Computed values

AlIr (space group Pm-3m, no. 221), nitrogen atoms inserted at random interstitial positions, 2.8 for every 100 sites of the host lattice, starting from the site picked by a density functional theory search | DFT-PBEsol (remark: the interstitials may not be on their most stable site; many interstitials left their starting site) | smallest nearest-neighbour separation between nitrogen atoms: 2.50 Å | shortest N–Al distance: 1.79 Å | shortest N–Ir distance: 1.96 Å | smallest nearest-neighbour separation between aluminum atoms: 2.79 Å | shortest Al–Ir distance: 2.37 Å | smallest nearest-neighbour separation between iridium atoms: 2.71 Å
hafnium nitride (space group Fm-3m, no. 225), random vacancies on the N sublattice, 5.8 defects per 100 lattice sites, i.e. 12% of the N sublattice | DFT-PBEsol | smallest nearest-neighbour separation between nitrogen atoms: 3.13 Å | shortest N–Hf distance: 2.17 Å | smallest nearest-neighbour separation between hafnium atoms: 3.06 Å
titanium disilicide (space group Fddd, no. 70), nitrogen atoms inserted at random interstitial positions, 2.9 for every 100 atomic sites of the perfect crystal | DFT-PBEsol | smallest nearest-neighbour separation between nitrogen atoms: 2.69 Å | shortest N–Ti distance: 1.88 Å | shortest N–Si distance: 1.72 Å | smallest nearest-neighbour separation between titanium atoms: 3.04 Å | shortest Ti–Si distance: 2.44 Å | smallest nearest-neighbour separation between silicon atoms: 2.35 Å
tantalum nitride (space group Fm-3m, no. 225), random vacancies on the N sublattice, 5.8 defects per 100 lattice sites, i.e. 12% of the N sublattice | DFT-PBEsol (remark: the perfect host distorts too) | smallest nearest-neighbour separation between nitrogen atoms: 2.77 Å | shortest N–Ta distance: 2.09 Å | smallest nearest-neighbour separation between tantalum atoms: 2.76 Å
a-W36Si54N10, from a melt-quench simulation | DFT-PBEsol (remark: a learned potential made the glass) | minimum N–N pair distance r_min: 2.45 Å | shortest N–W distance: 1.93 Å | shortest N–Si distance: 1.69 Å | minimum W–W pair distance r_min: 2.55 Å | shortest W–Si distance: 2.37 Å | minimum Si–Si pair distance r_min: 2.30 Å
ditungsten nitride (space group I41/amd, no. 141), random vacancies on the N sublattice, 3.1 defects per 100 lattice sites, i.e. 9% of the N sublattice | DFT-PBEsol | smallest nearest-neighbour separation between nitrogen atoms: 2.76 Å | shortest N–W distance: 2.08 Å | smallest nearest-neighbour separation between tungsten atoms: 2.66 Å
Ru (space group P63/mmc), randomly placed interstitial N atoms, 6.2 per 100 lattice sites | DFT-PBEsol | smallest nearest-neighbour separation between nitrogen atoms: 2.58 Å | shortest N–Ru distance: 1.96 Å | smallest nearest-neighbour separation between ruthenium atoms: 2.48 Å
a-Ta45Si30N25, from a melt-quench simulation | DFT-PBEsol (remark: a learned potential made the glass) | minimum N–N pair distance r_min: 2.45 Å | shortest N–Si distance: 1.73 Å | shortest N–Ta distance: 1.95 Å | minimum Si–Si pair distance r_min: 2.31 Å | shortest Si–Ta distance: 2.47 Å | minimum Ta–Ta pair distance r_min: 2.70 Å